Computed values

We ran PET-OMat-S (machine-learned potential) on Ta3Nb4 intermetallic [#139] and found that its Voigt–Reuss–Hill shear modulus is 14.22 GPa, its E_VRH is 41.54 GPa, its c11 is 224.7 GPa, its c12 is 151.2 GPa, its c13 is 151.2 GPa and its c33 is 224.5 GPa.
When CuIn2AsTe2 [I-4m2] is calculated with DFT-PBEsol, the Voigt–Reuss–Hill shear modulus is 22.29 GPa, the E_VRH is 58.56 GPa, the c11 is 86.70 GPa, the c12 is 27.52 GPa, the c13 is 42.80 GPa and the c33 is 71.90 GPa.
We ran MACE-MPA-0 (machine-learned potential) on HfV3N4 [Pmm2] and found that its Voigt–Reuss–Hill shear modulus is 127.8 GPa, its E_VRH is 329.1 GPa, its ν_VRH is 0.288, its polycrystalline longitudinal elastic wave velocity vl is 7.062 km s⁻¹, its polycrystalline shear wave velocity is 3.856 km s⁻¹ and its Debye temperature derived from elastic moduli is 607.6 K.
When PdHgF6 (palladium mercury fluoride) [#148] is calculated with PET-OMat-S (machine-learned potential), the Voigt–Reuss–Hill shear modulus is 10.45 GPa, the E_VRH is 27.16 GPa, the c11 is 32.10 GPa, the c12 is 9.06 GPa, the c13 is 22.47 GPa and the c33 is 49.26 GPa.
We ran DFT-PBEsol on LaSnP2 (lanthanum tin phosphide) [#123] and found that its Voigt–Reuss–Hill shear modulus is 29.67 GPa, its E_VRH is 78.44 GPa, its maximum phonon frequency at Γ (simulation cell) is 267.9 cm⁻¹, its ν_VRH is 0.322, its polycrystalline longitudinal elastic wave velocity vl is 4.582 km s⁻¹ and its polycrystalline shear wave velocity is 2.348 km s⁻¹.
We ran PET-MAD-S 1.6 (machine-learned potential) on ScCuPtSn intermetallic [#216] and found that its Voigt–Reuss–Hill shear modulus is 34.59 GPa, its E_VRH is 94.42 GPa and its ν_VRH is 0.365.
We ran DFT-r2SCAN on Ga3AlAs2Sb2 [P3m1] and found that its Voigt–Reuss–Hill shear modulus is 37.56 GPa, its E_VRH is 93.62 GPa, its c11 is 115.7 GPa, its c12 is 40.96 GPa, its c13 is 25.44 GPa and its c33 is 138.2 GPa.
When GaAgSe2O8 [#12] is calculated with DFT-PBEsol, the Voigt–Reuss–Hill shear modulus is 23.65 GPa, the E_VRH is 59.96 GPa, the ν_VRH is 0.268, the polycrystalline longitudinal elastic wave velocity vl is 3.959 km s⁻¹, the polycrystalline shear wave velocity is 2.230 km s⁻¹ and the Debye temperature derived from elastic moduli is 310.3 K.